| compound | space group | system | functional | result |
|---|---|---|---|---|
| Co4NbTi | F-43m, No. 216 | biaxially strained by +3.6% in the (111) plane, cell otherwise fixed | PBEsol | mean distance to the nearest neighbour 2.486 Å; shortest distance from Nb to its first shell of neighbours 2.760 Å; longest distance from Nb to its first shell of neighbours 2.943 Å |
| Ag3LaSi2 | P6/mmm, No. 191 | - | PBE | density of states within about 0.2 eV of the Fermi level 0.439 states/eV per atom |